crystal; functional; remark; result
film of Ti₃Al (0001) on BaAl₂O₄ (0001); r2SCAN+rVV10; -; "shortest nearest-neighbor distance across the interface 2.03 Å; interface dipole 1.39 eV"
film of InN (11-20) on InGaN₂ (100) [wurtzite (11-20)]; r2SCAN+rVV10; -; "work of separation 3.76 J/m²; shortest nearest-neighbor distance across the interface 1.95 Å; interface dipole -0.86 eV"
film of Pd₂B (110) on V₂O₅ (001); r2SCAN+rVV10; this method failed a lab check: work of separation; work of separation 0.94 J/m²
P6222 NbSi2(0001) on P-421m BaTe3(101); r2SCAN+rVV10; this method failed a lab check: work of separation; work of separation 1.51 J/m²
1L ZrSe₂ supported on Ti (11-20); r2SCAN+rVV10 with HSE06 band edges; "the sheet didn't stay whole; this method failed a lab check: a barrier's change between two contacts, against spectra"; "n-type barrier height 0.658 eV; p-type barrier height 0.385 eV"
Cmc21 Si2N2O(010) on phosphorene, which rearranged; r2SCAN+rVV10; this method missed its lab check; out-of-plane static ε_r of the film 6.14
Pmmn CuTe(001) on Pnma MoO3(100); r2SCAN+rVV10 with HSE06 band edges; this method failed a lab check: a barrier's change between two metals on one substrate; "n-type barrier height 0.32 eV; p-type barrier height 2.89 eV"
cubic LaAlO₃ (100)/BaO (100); r2SCAN+rVV10 with HSE06 band edges; -; "valence band offset E_v(LaAlO₃) − E_v(BaO) -0.56 eV; conduction band offset E_c(LaAlO₃) − E_c(BaO) 1.08 eV"